Simulation summary

WC predicts that Si2CGe (space group R3m) has a near-Fermi-level density of states (DOS, window half-width ≈ 0.4 eV) of 0.267 states/eV per atom.